Calculated properties

LiCdBi intermetallic [F-43m, cubic]; r2SCAN+rVV10; bulk modulus: 39 GPa